Task: estimate the r²SCAN ΔSCF on r²SCAN+rVV10 geometries result for a C atom (in C2H5; bonded to 2 H and C, and to Zn of the surface) of reacted ZnEt2 (split into C2H5Zn (on O) and C2H5 (on Zn)) on ZnO(0001) (wurtzite, hydroxylated, 5.6 bridging OH/nm²) (θ = 0.92 nm⁻²) (remark: its lab check passed, but had no case like this; the slab has an unscreened polarization field; the slab's own field lowers the top's lines by roughly 0.2 eV against the substrate's; other products may be lower).
Answer: E_B(C 1s) (adsorbate-free surface E_vac = 0, calibrated to one experimental line) 286.43 eV

Task: estimate the r²SCAN ΔSCF on r²SCAN+rVV10 geometries result for a C atom (in C3H9Si; bonded to 3 H and Si, and to Re of the surface) of the adsorbed product of the step SiMe3(NMe2) → SiMe3* + NMe2* on clean Re(0001) (θ = 0.95 nm⁻²) (remark: its lab check passed, but had no case like this; the product may have lower forms).
Answer: C 1s core-level binding energy (CLBE, Fermi-level reference, aligned to one measured peak) 283.70 eV

Task: estimate the HSE06 ΔSCF on r²SCAN+rVV10 geometries result for a C atom (in C12H33HfN4; bonded to 3 H and C; one of 4 alike) of reacted Hf(NEtMe)4 (turned into C12H33HfN4 (with H from the slab, on Ga and O)) on OH-terminated amorphous InGaZnO4 (6.9 OH nm⁻²) (θ = 0.43 nm⁻²) (remark: its lab check passed, but had no case like this; one small patch, and a learned potential made the glass; the surface is metastable, as it has a lower form; other products may be lower).
Answer: E_B(C 1s) (adsorbate-free surface E_vac = 0, calibrated to one experimental line) 289.71 eV

Q: What does r²SCAN ΔSCF on r²SCAN+rVV10 geometries give for a C atom (in C11H24HfN3, which has no bond to the surface; bonded to 3 H and N; one of 6 alike) of reacted HfCp(NMe2)3 (turned into C11H24HfN3 (with H from the slab, with no bond to the surface)) on O-terminated TiN(111) (1 ML of O on the sites of the next N layer, with H on one third of the O atoms) (θ = 0.62 nm⁻²) (remark: its lab check passed, but had no case like this; an idealized termination; other products may be lower; the hole is probably overscreened in this small cell; a charge-transfer final state, so the main line may lie higher)?
A: The C 1s core-level binding energy (CLBE, Fermi-level reference, aligned to one measured peak) is 287.33 eV.